Simulation summary

LaMg4Sn2 (P42/mnm, no. 136) by DFT (r2SCAN) => Im ε_inter at ħω = 3 eV 15, Im ε_inter at ħω = 5 eV 4.7
Sr2CoWO6 (P-1, no. 2) by r2SCAN+U => occupation n_3d per Co atom 7.2, VBM-referenced center of mass of the occupied Co 3d partial DOS -2.53 eV, occupation n_5d per W atom 3.0, VBM-referenced center of mass of the occupied W 5d partial DOS -4.98 eV, occupation n_2p per O atom 5.1, VBM-referenced center of mass of the occupied O 2p partial DOS -2.99 eV
Co2TiSn (P63/mmc) by DFT (r2SCAN) => Co 3d partial density of states at the Fermi level per eV per Co atom 0.093, Ti 3d partial density of states at the Fermi level per eV per Ti atom 0.49, Sn 5s partial density of states at the Fermi level per eV per Sn atom 0.006, Sn 5p partial density of states at the Fermi level per eV per Sn atom 0.062
Rb2CdInBr5 (Cmc21, no. 36) by r2SCAN+rVV10 => Cd–Br nearest-neighbor distance 2.66 Å, In–Br nearest-neighbor distance 3.00 Å, Rb–Br nearest-neighbor distance 3.32 Å